Computed values

formula	symmetry	system	theory	remark	result
reactant complex of the gas-phase protolysis Nb((CH3)3CN)(N(CH3)2)3 + H2O2 → Nb((CH3)3CN)(N(CH3)2)2(OOH) + HN(CH3)2	-	2S+1 = 1	ωB97X-D3(BJ)	-	entropy difference ΔS vs. free reactants (298 K, 1 bar) -154.2 J/(mol K); overall charge on the first reactant's atoms by Hirshfeld (stockholder) partitioning 0.12 e
monoclinic InGaZnO4	P2/m	Mg-on-Zn substitution adjacent to a Zn vacancy, cation-ordered cell, M = 1 μB at charge +1, M = 0 μB at charge 0	HISS	one charge is never the lowest (negative U); such values missed their lab check	ΔE_rel at q = +1, initial geometry q = 0 1.57 eV; Huang–Rhys factor on the q = +1 potential energy surface, starting from the q = 0 structure 43; accepting-mode phonon energy ħΩ for charge state +1, along the +1/0 configuration coordinate 33 meV; ΔE_rel at q = 0, initial geometry q = +1 1.73 eV; Huang–Rhys factor on the q = 0 potential energy surface, starting from the q = +1 structure 44; accepting-mode phonon energy ħΩ for charge state 0, along the +1/0 configuration coordinate 36 meV
aqueous cleavage of the Si-Si bond of SiH2(NH2)-SiH3 (a cluster model of silicon-rich nitride) by water	-	associative pathway in pure water, 3 extra explicit H2O	ωB97M-V/SMD//B3LYP-D4	this method missed its lab check; the change with temperature is unreliable	Gibbs free energy barrier at 80 °C (largest rise from the reactants or any preceding minimum) 80.6 kJ/mol; lg(k/s⁻¹) per bond from Eyring theory in pure H2O at 80 °C 0.9; Gibbs free energy barrier at 160 °C (largest rise from the reactants or any preceding minimum) 93.8 kJ/mol; lg(k/s⁻¹) per bond from Eyring theory in pure H2O at 160 °C 1.6
a-InGaZnO (In:Ga:Zn = 2:1:3)	-	O atom (bonded to 2 In, 1 Ga and 1 Zn; 3.04 Å from the defect) at an O vacancy (charge 0; the missing O was bonded to 2 In, 1 Ga and 1 Zn; nearest metals In at 1.7 Å, Zn at 1.9 Å, Ga at 2.1 Å, In at 2.7 Å and Zn at 3.7 Å)	LAK on r2SCAN geometries	such values missed their lab check; a learned potential made the glass	¹⁷O quadrupolar coupling constant C_Q -3.40 MHz
O_i near the amorphous-Al2O3/β-Ga2O3(-201) heterointerface	-	0.7 Å into the β-Ga2O3 from interface 1, bonded to 1 Al + 1 Ga + 1 O at charge +1, bonded to 3 Al at charge -2, Fermi level at the VBM of β-Ga2O3, against O2 molecules	HISS	one site in one model; the defect moves or rebonds away from this site; its depth differs with its charge; not checked against measurements	formation energy for a defect charge of -1 5.83 eV; formation energy for a defect charge of -2 9.31 eV
Ta(110) with 3.3 F/nm² on the terrace	-	etch step *TaF + *F → TaF2(g) (the Ta is an adatom, and takes F from the terrace), cell area 1.23 nm²	r2SCAN+rVV10	-	interatomic Ta-F distance in the activated complex (bond made by the reaction) 2.68 angstrom; Ta-F distance at the transition state, a bond that the reaction breaks, shorter of two 2.26 angstrom; Ta–F distance at the saddle point, longer of two bonds broken by the reaction 4.00 angstrom; lower bound on the imaginary frequency of the transition state 104 cm-1
amorphous In-Ga-Zn oxide (In:Ga:Zn = 1:2:1)	-	In atom (neighbours O at 2.11, 2.11, 2.12, 2.14, 2.20 and 2.38 Å; nearest metal Zn at 3.03 Å), defect-free, quenched sample 7	LAK ΔSCF on r2SCAN geometries	not checked against measurements; a learned potential made the glass	In 3d core-level binding energy shift relative to the In average in the defect-free film -0.40 eV
yttrium-doped GaAs (F-43m) with a dopant concentration of 3.4×10²⁰ atoms/cm³ (1.56% of the gallium replaced)	-	regularly spaced neutral dopants, constrained to the pristine r2SCAN cell, no SO coupling	TASK on r2SCAN geometries	not checked against measurements	position of the L conduction-band minimum relative to E_c before doping 0.338 eV; change in L-valley energy upon doping, measured from the conduction band edge -0.002 eV
monoclinic HfO2	P2_1/c	C-on-O substitution adjacent to a Lu-on-Hf substitution, S = 1/2 center of charge +2 and roughly C1 symmetry, on the O site coordinated by 3 Hf at 2.08 Å on average	r2SCAN on HSE06 geometries	-	total carbon spin population 0.54 electrons; total hafnium spin population 0.17 electrons; total lutetium spin population 0.00 electrons; total oxygen spin population 0.29 electrons
gaseous W(CO)5	-	name: pentacarbonyltungsten	r2SCAN-D4//ωB97X-D3(BJ)	-	electron affinity E(optimized neutral) − E(optimized anion) 2.39 eV
α-cristobalite SiO2(101) with a single-silanol density of 4.9 nm⁻²	-	band of the antisymmetric C-H stretch of CH3 bonded to C (4 modes per cell) at the reacting site after the step O-H* + Ru(EtCp)(dmpd) → O-Ru(dmpd)* + EtCpH (dmpd = 2,4-dimethylpentadienyl), simulation cell of 1.6 nm²	rev-vdW-DF2	not checked against measurements; the product may have lower forms	IR intensity per cell from the dynamic dipole normal to the surface 5.2 km/mol
wurtzite GaN	-	Be-on-Ga substitution adjacent to a Ga vacancy, charge -2, spin 1, about C1 symmetry, nucleus: Ga with 4 N at 1.92 to 1.97 Å, 1.92 Å from the atom with the most spin	HSE06 hybrid DFT	the isotropic part lacks core polarization	smallest-magnitude principal value of the ⁶⁹Ga hyperfine tensor -58.0 MHz; ⁶⁹Ga A-tensor eigenvalue of intermediate magnitude -60.5 MHz; largest-magnitude principal value of the ⁶⁹Ga hyperfine tensor -61.3 MHz
two WSSe layers stacked halfway between AbA BcB and AbA CaC, the top one S-W-Se and the bottom one Se-W-S from below	-	ε_biaxial = +4%, registry given bottom first, anions in caps	optB86b-vdW	not checked against measurements; sensitive to the choice of valence shells	relative energy with respect to AbA BcB stacking 18.18 meV per unit cell; perpendicular distance between facing atomic planes of neighbouring layers 3.091 angstrom
the reaction Rh(cod)(Cp)* → Rh(cyclo[CCH2CH2CHCHCH2CH2CH])(Cp)* + H* on Rh(211) precovered with 7.9 O per nm²	-	1.78 nm² cell, cod: 1,5-cyclooctadiene	rev-vdW-DF2	this method missed its lab check on clean surfaces' barriers; the barrier may be too high, as the path starts above the reactants' lowest state; the layer rearranges into a higher form than its reference, and a lower one may exist	E_TS relative to the gas-phase reactant -0.14 eV; coverage-induced shift of the transition-state energy from its clean-surface value, both relative to the gas phase 2.69 eV
second transition state in the aqueous cleavage of the Si-O bond of Si(NH2)(OH)2-OSiH3 (a cluster model of silicon oxynitride) by HF with H3PO4	-	3 further explicit waters, etchant at 1 mol/L, its parts already together, associative path; at this point: Si-O breaks and 2 H transfers	B3LYP-D4/C-PCM	-	Si–O distance to the leaving group 2.323 angstrom; unsigned wavenumber of the imaginary mode 140 cm-1
dissociation of adsorbed MoF5 into MoF4* and F* on Si-terminated MoSi2(112) (tetragonal phase) bearing 3.2 N(CH3)2 per nm²	-	A = 1.24 nm²	harmonic transition-state theory on rev-vdW-DF2	this method missed its lab check on clean surfaces' barriers; an adsorbed state may be short-lived; it may split as it lands; no saddle, as the path falls straight to the products; may be too fast, as any rise to the separated fragments isn't counted; further bonds break past the saddle	base-10 logarithm of the forward reaction rate constant in s⁻¹ at 200 °C 10.7; base-10 logarithm of the forward reaction rate constant in s⁻¹ at 300 °C 11.0; base-10 logarithm of the forward reaction rate constant in s⁻¹ at 400 °C 11.2
the aqueous cleavage of the Ge-O bond of Ge(OH)3-OSiH3 (a cluster model of SiGe's oxide) by F⁻	-	4 further explicit waters, etchant at 1 mol/L, associative path	ωB97M-V/C-PCM//B3LYP-D4	this method missed its lab check	Gibbs free energy of the reactant complex relative to the separated reactants at 25 °C -1.9 kJ/mol; Gibbs free energy of the first transition state (Ge-F bond formation) relative to the separated reactants at 25 °C 10.1 kJ/mol; free energy of the adduct intermediate relative to the isolated reactants at 25 °C -11.3 kJ/mol; Gibbs free energy change ΔG on going from the separated reactants to the second TS (Ge–O scission) at 25 °C 43.5 kJ/mol; Gibbs free energy change from the separated reactants to the product complex at 25 °C 3.9 kJ/mol
corundum (Al2O3)	-	Cl-on-O substitution adjacent to a F-on-O substitution, charge +1, spin 1/2, about C1 symmetry, nucleus: O with 4 Al at 1.85 to 1.98 Å, 1.85 Å from the atom with the most spin	DD-PBE0 on HSE06 geometries	this charge is never the stable one	isotropic part of the ¹⁷O hyperfine tensor -53.9 MHz; ¹⁷O anisotropic hfi parameter (A∥ − a)/2 -3.69 MHz; eQV_zz/h at the ¹⁷O nucleus 2.69 MHz; Voronoi spin population of the atom 0.031 electrons
CHCHCHCHC* dissociation into CHCHCHC* and CH* on Pt(111)	-	-	optB88-vdW//rev-vdW-DF2	not checked against measurements	reaction energy E_rxn, non-interacting separate adsorbates -0.03 eV
amorphous Ta2O5 bearing 4.7 OH groups per square nanometer	-	N atom (in C9H24N3Zr; bonded to 2 C and Zr; N-C 1.45 Å, N-Zr 2.03 Å; one of 2 alike) of the adsorbed product of the step O-H* + Zr(NEtMe)4 → O-Zr(NEtMe)3* + HNEtMe, surface coverage 0.79 nm⁻²	HSE06 ΔSCF on r2SCAN+rVV10 geometries	not checked against measurements; one small patch, and a learned potential made the glass; the surface is metastable, as it has a lower form; the product may have lower forms	N 1s core-level shift with respect to N bound to 2 C and Zr in gaseous Zr(NEtMe)4 -0.32 eV
near-interfacial nitrogen vacancy in the Si2N2O/Si(001) system	-	1.4 Å deep in the a-Si2N2O layer measured from interface 1, bonded to 3 Si	HSE06 hybrid DFT	one site in one model	net spin polarization N↑ − N↓ in charge state -1 0.00 μ_B; d_min(Si–Si) across the vacancy, q = -1 2.33 angstrom
reaction Co(acac)2* → Co(CH3C(O)CHC(CH2)O)(acac)* + H* on Co/Si-terminated CoSi(100) precovered with 14.1 Si per nm²	-	1.56 nm² cell, acac: acetylacetonate	RPBE//rev-vdW-DF2	the surface itself rearranges; an adsorbed state may be short-lived; the reactant is unbound in this method, so this means little	forward activation barrier from the adsorbed reactant 1.26 eV
zinc-blende AlSb	-	vanadium-on-Al substitution, μ_i = μ_i(pure element) for every species	HSE06 hybrid DFT	a hybrid suits this metal reservoir poorly; not checked against measurements	defect formation enthalpy with the Fermi energy at midgap 0.78 eV; defect charge state q (E_F at midgap) 0.00 e; formation energy at the VBM for charge state 0 0.78 eV; formation energy at the VBM for charge state -1 1.73 eV
protonolysis reaction W(NH2)2F4(g) + NH3(g) → W(NH2)3F3(g) + HF(g)	-	-	transition-state theory with Eckart tunneling on r2SCAN-D4//ωB97X-D3(BJ)	the same calculation in ωB97M-V missed its lab check on rates	log10 k_HPL at 100 °C (k in cm³/molecule/s) -24.5; log10 k_HPL at 200 °C (k in cm³/molecule/s) -22.3; log10 k_HPL at 300 °C (k in cm³/molecule/s) -20.9; log10 k_HPL at 400 °C (k in cm³/molecule/s) -19.9